Simulation summary

rhombohedral Ni5 Pt3 (R3m, rhombohedral), FM state by r²SCAN → formation energy per atom 0.00 eV per atom